Relaxed structures from a DFT study of In on Ga's site at the P core of the 90° Shockley partial in GaP (F-43m)

They can include metastable forms and reference structures, such as a clean host or a free molecule. Learned potentials proposed many of the starting structures, and made any amorphous part.

The host after the guest has left (288 Ga and 288 P atoms), relaxed in r2SCAN:
576
Lattice="18.8726 -18.9398 0.0166 21.1277 18.9398 -0.0294 0 0 15.4207" pbc="T T T"
P 19.636 -16.181 0.026
Ga 21.834 -15.372 0.022
P 15.054 -13.035 0.022
P 21.741 -13.013 0.009
Ga 17.284 -12.237 0.018
P 10.552 -9.872 0.024
P 17.271 -9.868 0.011
Ga 19.502 -9.076 0.003
Ga 8.272 -5.893 0.021
P 8.189 -3.524 0.022
Ga 3.671 -2.762 0.026
P 17.825 -0.414 -0.006
Ga 1.079 0.399 0.03
Ga 26.7 0.363 0.002
P 27.034 2.726 -0.005
P 34.033 2.71 0.022
Ga 29.335 3.466 0.043
Ga 36.27 3.535 0
P 16.072 5.947 -0.01
P 22.682 5.921 -0.012
P 29.405 5.86 0.024
Ga 24.924 6.705 -0.006
Ga 31.656 6.668 0.013
P 18.299 9.076 -0.008
P 24.958 9.072 -0.005
Ga 13.881 9.828 0.003
Ga 20.512 9.867 -0.009
Ga 27.195 9.856 0.006
P 13.853 12.168 0.025
P 20.476 12.223 -0.001
P 27.173 12.23 -0.002
Ga 16.047 12.966 0.026
Ga 22.688 13.016 -0.005
P 22.588 15.376 -0.001
Ga 18.116 16.163 0.025
P 34.829 -3.629 0.098
P 3.344 -0.402 0.069
P 36.658 -0.419 0.058
Ga 7.59 0.422 0.071
Ga 34.393 0.361 0.235
Ga 13.409 0.594 0.198
Ga 11.129 0.605 1.339
P 11.772 -3.442 1.804
P 28.003 -0.474 1.756
P 10.547 2.847 1.832
P 18.424 -13.012 1.944
P 25.04 -12.971 1.914
Ga 20.638 -12.22 1.937
P 13.918 -9.861 1.941
P 20.616 -9.859 1.929
P 27.224 -9.844 1.901
Ga 16.161 -9.07 1.941
Ga 22.83 -9.059 1.923
Ga 29.447 -9.114 1.906
P 29.44 -6.785 1.899
P 16.204 -6.697 1.941
P 22.872 -6.703 1.915
P 9.454 -6.642 1.944
Ga 18.453 -5.917 1.93
Ga 25.094 -5.919 1.904
Ga 11.713 -5.839 1.882
P 18.578 -3.552 1.933
P 25.212 -3.563 1.888
Ga 20.831 -2.751 1.917
Ga 27.435 -2.764 1.873
Ga 14.118 -2.721 1.905
P 21.11 -0.395 1.923
Ga 16.817 0.408 1.933
Ga 23.365 0.409 1.902
Ga 37.794 0.408 1.931
P 30.608 2.639 1.93
P 4.069 2.77 1.934
P 17.034 2.762 1.914
P 23.675 2.764 1.915
Ga 25.958 3.542 1.924
Ga 6.232 3.627 1.896
Ga 19.257 3.56 1.913
Ga 12.715 3.686 1.899
P 19.358 5.919 1.913
P 26.041 5.912 1.924
P 32.813 5.87 1.934
P 12.761 6.007 1.913
Ga 14.982 6.724 1.916
Ga 21.582 6.717 1.914
Ga 8.365 6.762 1.869
P 14.99 9.062 1.921
P 21.617 9.078 1.919
P 28.334 9.061 1.935
Ga 17.197 9.846 1.924
Ga 23.843 9.873 1.921
P 17.165 12.192 1.937
P 23.82 12.238 1.925
Ga 19.359 13.006 1.926
Ga 26.046 13.038 1.926
P 19.257 15.363 1.933
Ga 21.445 16.167 1.923
P 21.157 18.53 1.926
P 16.315 -16.173 1.957
Ga 18.528 -15.373 1.954
Ga 13.925 -12.245 1.954
Ga 9.439 -9.043 1.956
Ga 31.62 -5.968 1.963
P 31.555 -3.615 2.01
P 4.837 -3.533 1.96
Ga 33.713 -2.772 2.009
Ga 7.065 -2.703 1.986
P 14.594 -0.39 1.974
Ga 30.75 0.25 1.955
Ga 4.446 0.419 1.991
Ga 32.887 3.48 1.951
Ga 28.306 6.665 1.956
P 6.743 -0.34 2.104
P 33.263 -0.442 2.153
P 11.319 -0.36 3.568
Ga 26.808 0.332 3.626
P 23.913 -9.867 3.849
Ga 26.121 -9.095 3.835
P 26.131 -6.76 3.834
P 12.82 -6.641 3.842
Ga 28.351 -6.066 3.83
Ga 21.793 -5.906 3.842
P 28.352 -3.755 3.797
P 21.925 -3.546 3.833
Ga 10.743 -2.669 3.782
Ga 24.162 -2.749 3.808
P 24.512 -0.403 3.775
P 27.117 2.692 3.816
P 13.743 2.779 3.813
P 20.331 2.763 3.842
P 7.283 2.894 3.844
Ga 15.957 3.554 3.838
Ga 22.577 3.567 3.832
Ga 9.475 3.685 3.78
P 16.048 5.908 3.839
P 22.687 5.931 3.839
P 9.466 6.015 3.792
Ga 18.263 6.698 3.841
Ga 24.929 6.723 3.84
Ga 11.674 6.767 3.837
P 11.67 9.096 3.834
P 18.292 9.052 3.846
P 24.974 9.097 3.846
Ga 13.889 9.837 3.841
Ga 20.502 9.858 3.846
Ga 27.217 9.899 3.848
P 13.871 12.175 3.846
P 27.223 12.29 3.848
P 19.643 -16.172 3.888
Ga 21.842 -15.368 3.879
P 15.087 -13.006 3.88
P 21.742 -13.013 3.867
Ga 17.312 -12.219 3.875
Ga 23.943 -12.216 3.855
P 10.561 -9.87 3.878
P 17.289 -9.855 3.866
Ga 19.517 -9.067 3.859
Ga 12.796 -9.039 3.863
P 19.564 -6.705 3.852
Ga 15.087 -5.885 3.867
Ga 8.341 -5.792 3.876
P 34.862 -3.605 3.879
P 15.182 -3.51 3.873
P 8.361 -3.372 3.881
Ga 3.648 -2.768 3.878
Ga 17.477 -2.749 3.858
P 3.328 -0.405 3.883
P 17.795 -0.396 3.9
P 36.777 -0.399 3.871
Ga 1.086 0.41 3.877
Ga 13.535 0.412 3.897
Ga 20.055 0.408 3.862
Ga 34.547 0.417 3.864
P 34.102 2.76 3.878
Ga 29.465 3.366 3.89
Ga 36.323 3.571 3.865
P 29.449 5.799 3.868
Ga 31.681 6.669 3.861
P 20.47 12.217 3.852
Ga 16.061 12.984 3.856
Ga 22.68 13.012 3.85
P 22.572 15.372 3.853
Ga 18.154 16.174 3.857
Ga 30.474 -2.899 4.002
Ga 7.707 0.595 4.076
P 30.012 -0.602 4.492
Ga 9.982 0.603 5.205
P 27.945 -0.58 5.47
Ga 27.402 -2.874 5.71
Ga 23.441 0.409 5.707
P 10.521 2.847 5.689
P 23.69 2.766 5.743
Ga 25.968 3.531 5.713
Ga 12.726 3.606 5.742
Ga 8.368 6.755 5.737
P 16.316 -16.173 5.836
Ga 18.53 -15.376 5.825
P 18.425 -13.014 5.809
P 25.039 -12.97 5.795
Ga 13.951 -12.221 5.807
Ga 20.639 -12.222 5.799
P 20.615 -9.861 5.79
P 13.932 -9.844 5.79
P 27.226 -9.846 5.764
Ga 16.173 -9.063 5.793
Ga 22.828 -9.063 5.776
Ga 29.443 -9.097 5.783
Ga 9.44 -9.042 5.8
P 29.449 -6.766 5.778
P 16.217 -6.695 5.783
P 22.866 -6.708 5.772
P 9.453 -6.642 5.802
Ga 31.665 -6.036 5.805
Ga 18.464 -5.913 5.779
Ga 25.086 -5.935 5.761
Ga 11.711 -5.837 5.788
P 31.654 -3.707 5.833
P 4.815 -3.552 5.798
P 18.596 -3.551 5.771
P 25.178 -3.581 5.75
P 11.763 -3.436 5.787
Ga 33.786 -2.808 5.799
Ga 7.036 -2.72 5.793
Ga 14.086 -2.697 5.824
Ga 20.852 -2.749 5.761
P 21.177 -0.396 5.754
P 33.595 -0.436 5.765
Ga 4.316 0.422 5.83
Ga 16.688 0.407 5.827
Ga 37.813 0.409 5.815
P 4.059 2.779 5.798
P 17.016 2.756 5.77
Ga 32.946 3.539 5.816
Ga 6.235 3.626 5.797
Ga 19.246 3.554 5.765
P 19.353 5.915 5.77
P 26.047 5.906 5.752
P 32.848 5.911 5.791
P 12.751 5.952 5.753
Ga 14.967 6.708 5.762
Ga 21.577 6.714 5.764
Ga 28.306 6.677 5.758
P 14.985 9.05 5.763
P 21.613 9.075 5.772
P 28.333 9.069 5.768
Ga 17.193 9.839 5.77
Ga 23.838 9.868 5.77
P 17.167 12.186 5.771
P 23.811 12.232 5.776
Ga 19.361 13.007 5.78
Ga 26.037 13.025 5.77
P 19.262 15.366 5.784
Ga 21.452 16.172 5.787
P 21.188 18.539 5.795
P 6.531 -0.388 5.866
P 14.386 -0.339 5.937
P 30.719 2.668 5.856
Ga 31.406 0.361 6.071
P 9.792 -0.384 7.421
Ga 26.869 0.389 7.538
Ga 10.417 -2.693 7.633
P 24.554 -0.398 7.602
P 27.104 2.742 7.627
Ga 9.485 3.651 7.633
Ga 21.834 -15.371 7.747
P 15.071 -13.022 7.744
P 21.744 -13.011 7.73
Ga 17.298 -12.228 7.738
Ga 23.938 -12.181 7.714
P 10.559 -9.859 7.732
P 17.28 -9.859 7.726
P 23.924 -9.833 7.707
Ga 12.803 -9.065 7.721
Ga 19.509 -9.069 7.717
Ga 26.139 -9.055 7.691
P 12.847 -6.68 7.697
P 19.557 -6.704 7.712
P 26.17 -6.706 7.692
Ga 8.271 -5.891 7.73
Ga 15.107 -5.912 7.715
Ga 21.789 -5.907 7.701
Ga 28.39 -5.949 7.7
P 34.878 -3.65 7.707
P 28.457 -3.591 7.683
P 8.186 -3.522 7.734
P 15.233 -3.546 7.708
P 21.92 -3.543 7.693
Ga 3.67 -2.762 7.741
Ga 17.509 -2.762 7.704
Ga 24.161 -2.745 7.675
P 17.838 -0.41 7.699
Ga 20.088 0.404 7.674
Ga 34.586 0.386 7.687
P 7.328 2.791 7.704
P 20.335 2.76 7.686
P 13.797 2.891 7.697
Ga 29.409 3.497 7.684
Ga 36.303 3.549 7.749
Ga 16.005 3.61 7.693
Ga 22.582 3.559 7.669
P 16.07 5.948 7.691
P 22.683 5.921 7.687
P 29.423 5.882 7.689
P 9.46 5.985 7.659
Ga 11.672 6.734 7.681
Ga 18.279 6.729 7.697
Ga 24.925 6.702 7.679
Ga 31.673 6.685 7.706
P 11.67 9.067 7.686
P 18.298 9.079 7.704
P 24.957 9.071 7.695
Ga 13.893 9.801 7.696
Ga 20.51 9.869 7.701
Ga 27.193 9.861 7.695
P 13.882 12.131 7.709
P 20.475 12.226 7.709
P 27.17 12.234 7.7
Ga 16.071 12.947 7.7
Ga 22.687 13.019 7.708
P 22.586 15.378 7.716
Ga 18.159 16.152 7.72
P 19.635 -16.179 7.762
Ga 30.69 -2.929 7.806
P 3.344 -0.401 7.794
P 36.791 -0.422 7.755
Ga 1.081 0.402 7.783
Ga 7.584 0.421 7.784
P 34.075 2.722 7.759
Ga 13.406 0.594 7.912
P 31.314 -0.654 8.213
Ga 11.13 0.603 9.045
P 33.271 -0.627 9.345
P 11.773 -3.44 9.514
P 10.548 2.844 9.541
P 25.039 -12.971 9.628
P 20.61 -9.867 9.644
P 27.219 -9.844 9.617
Ga 22.826 -9.06 9.637
Ga 29.437 -9.112 9.627
P 29.435 -6.78 9.627
P 22.871 -6.702 9.629
Ga 18.449 -5.923 9.641
Ga 25.092 -5.912 9.619
Ga 11.713 -5.836 9.594
P 18.583 -3.555 9.64
P 25.201 -3.553 9.61
Ga 33.792 -2.928 9.64
Ga 20.838 -2.751 9.62
Ga 27.426 -2.784 9.608
Ga 14.12 -2.718 9.615
P 21.153 -0.396 9.602
P 27.707 -0.425 9.552
Ga 16.826 0.41 9.639
Ga 23.428 0.407 9.551
P 17.039 2.766 9.621
P 23.682 2.763 9.59
Ga 25.955 3.533 9.574
Ga 6.233 3.626 9.61
Ga 19.263 3.561 9.619
Ga 12.716 3.682 9.609
P 32.771 5.832 9.635
P 19.36 5.921 9.624
P 26.043 5.907 9.602
P 12.764 6.002 9.622
Ga 14.988 6.712 9.623
Ga 21.586 6.714 9.62
Ga 28.294 6.696 9.618
Ga 8.362 6.762 9.583
P 14.997 9.044 9.624
P 21.616 9.077 9.63
P 28.328 9.081 9.624
Ga 17.194 9.854 9.636
Ga 23.844 9.867 9.628
P 17.158 12.204 9.647
P 23.816 12.234 9.637
Ga 19.357 13.006 9.639
Ga 26.044 13.032 9.637
Ga 21.438 16.165 9.644
P 16.287 -16.228 9.703
Ga 18.499 -15.396 9.693
P 18.407 -13.034 9.667
Ga 13.893 -12.285 9.67
Ga 20.624 -12.229 9.656
P 13.906 -9.888 9.656
Ga 16.148 -9.088 9.656
Ga 9.439 -9.041 9.662
P 16.2 -6.709 9.653
P 9.454 -6.64 9.653
Ga 31.659 -6.111 9.671
P 31.658 -3.802 9.714
P 4.832 -3.538 9.675
Ga 7.061 -2.706 9.699
P 14.602 -0.388 9.682
Ga 4.441 0.415 9.716
Ga 29.893 0.387 9.713
P 30.422 2.703 9.655
P 4.071 2.767 9.653
Ga 32.767 3.424 9.652
P 19.252 15.354 9.654
P 21.125 18.52 9.663
P 6.739 -0.343 9.818
Ga 37.719 0.337 9.774
P 11.322 -0.36 11.277
Ga 26.133 -9.062 11.547
P 26.158 -6.713 11.547
P 21.907 -3.555 11.546
P 28.438 -3.611 11.541
Ga 24.141 -2.752 11.536
Ga 10.743 -2.669 11.492
P 24.416 -0.395 11.514
Ga 26.646 0.415 11.488
P 13.748 2.778 11.522
P 20.342 2.759 11.544
P 27.018 2.758 11.533
Ga 15.962 3.556 11.549
Ga 22.591 3.555 11.534
Ga 9.479 3.68 11.488
P 22.694 5.922 11.544
P 9.466 6.008 11.501
Ga 24.938 6.708 11.543
Ga 11.674 6.756 11.546
P 11.671 9.081 11.542
P 19.642 -16.188 11.607
Ga 21.838 -15.37 11.593
P 14.995 -13.138 11.594
P 21.742 -13.014 11.579
Ga 17.24 -12.294 11.588
Ga 23.944 -12.206 11.566
P 10.553 -9.877 11.588
P 17.253 -9.911 11.577
P 23.923 -9.852 11.561
Ga 19.487 -9.099 11.57
Ga 12.787 -9.05 11.573
P 19.546 -6.729 11.563
P 12.817 -6.649 11.552
Ga 28.377 -5.964 11.551
Ga 15.083 -5.891 11.576
Ga 21.776 -5.918 11.554
Ga 8.34 -5.796 11.587
P 34.867 -3.589 11.617
P 15.183 -3.514 11.582
P 8.361 -3.376 11.591
Ga 30.643 -2.865 11.595
Ga 3.639 -2.774 11.595
Ga 17.478 -2.751 11.564
P 30.806 -0.494 11.604
P 36.485 -0.455 11.594
P 3.312 -0.413 11.604
P 17.812 -0.398 11.6
Ga 33.046 0.3 11.636
Ga 1.055 0.387 11.611
Ga 13.54 0.412 11.605
Ga 20.082 0.403 11.553
P 33.826 2.578 11.599
P 7.288 2.889 11.554
Ga 36.182 3.387 11.584
Ga 29.306 3.535 11.575
P 16.05 5.91 11.555
P 29.389 5.905 11.565
Ga 18.264 6.704 11.554
Ga 31.655 6.66 11.569
P 18.287 9.061 11.562
P 24.977 9.085 11.552
Ga 13.903 9.782 11.558
Ga 20.5 9.859 11.56
Ga 27.217 9.891 11.559
P 13.896 12.1 11.567
P 20.461 12.217 11.571
P 27.223 12.283 11.558
Ga 16.052 12.994 11.577
Ga 22.674 13.008 11.565
P 22.561 15.366 11.574
Ga 18.169 16.218 11.581
Ga 7.711 0.591 11.784
Ga 9.989 0.602 12.917
P 27.626 -0.423 13.437
P 10.525 2.846 13.399
Ga 8.366 6.749 13.442
P 16.271 -16.231 13.533
Ga 18.489 -15.404 13.518
P 18.4 -13.039 13.513
P 25.038 -12.974 13.502
Ga 13.884 -12.292 13.512
Ga 20.619 -12.235 13.503
P 13.902 -9.895 13.495
P 20.605 -9.872 13.497
P 27.218 -9.854 13.47
Ga 16.145 -9.097 13.499
Ga 22.821 -9.063 13.484
Ga 29.432 -9.114 13.48
Ga 9.437 -9.047 13.514
P 29.431 -6.787 13.474
P 16.202 -6.72 13.49
P 22.863 -6.706 13.482
P 9.453 -6.646 13.513
Ga 31.651 -6.108 13.491
Ga 18.449 -5.93 13.488
Ga 25.082 -5.914 13.472
Ga 11.709 -5.839 13.496
P 31.636 -3.803 13.487
P 4.818 -3.559 13.508
P 18.581 -3.564 13.481
P 25.183 -3.558 13.467
P 11.764 -3.438 13.495
Ga 20.835 -2.759 13.476
Ga 27.404 -2.782 13.458
Ga 7.037 -2.724 13.502
Ga 14.088 -2.697 13.532
P 21.141 -0.404 13.479
Ga 37.656 0.328 13.457
Ga 4.323 0.418 13.534
Ga 16.699 0.406 13.53
Ga 23.387 0.411 13.467
Ga 29.821 0.374 13.468
P 30.394 2.689 13.51
P 4.066 2.774 13.503
P 17.023 2.756 13.48
P 23.666 2.765 13.475
Ga 32.74 3.415 13.532
Ga 19.256 3.549 13.473
Ga 25.933 3.547 13.484
Ga 6.239 3.624 13.505
Ga 12.73 3.603 13.451
P 32.761 5.825 13.508
P 12.754 5.948 13.463
P 19.358 5.911 13.478
P 26.034 5.916 13.484
Ga 14.97 6.704 13.484
Ga 21.585 6.706 13.475
Ga 28.288 6.692 13.509
P 14.985 9.045 13.499
P 21.616 9.069 13.483
P 28.326 9.078 13.495
Ga 17.186 9.853 13.489
Ga 23.843 9.858 13.482
P 17.148 12.205 13.505
P 23.813 12.223 13.486
Ga 19.347 13.012 13.501
Ga 26.038 13.016 13.483
P 19.237 15.363 13.515
Ga 21.428 16.172 13.505
P 21.104 18.528 13.512
Ga 33.752 -2.904 13.584
P 6.539 -0.392 13.575
P 14.392 -0.339 13.643
P 33.144 -0.622 13.948
P 31.142 -0.651 15.062
P 9.796 -0.385 15.133
Ga 10.419 -2.695 15.342
Ga 9.488 3.652 15.342
Ga 23.935 -12.185 15.419
P 23.918 -9.84 15.412
Ga 12.796 -9.074 15.424
Ga 26.132 -9.066 15.397
P 12.843 -6.688 15.403
P 19.548 -6.711 15.42
P 26.155 -6.722 15.395
Ga 28.371 -5.979 15.394
Ga 15.103 -5.917 15.421
Ga 21.779 -5.913 15.412
P 15.228 -3.55 15.417
P 21.902 -3.552 15.408
P 28.422 -3.638 15.372
Ga 30.626 -2.936 15.381
Ga 17.503 -2.767 15.415
Ga 24.135 -2.75 15.4
P 24.431 -0.398 15.405
Ga 20.069 0.403 15.4
P 7.331 2.79 15.412
P 20.331 2.758 15.406
P 13.798 2.892 15.408
Ga 16.007 3.608 15.405
Ga 22.577 3.559 15.407
P 9.461 5.985 15.365
Ga 11.674 6.732 15.387
Ga 18.281 6.725 15.405
P 11.669 9.065 15.386
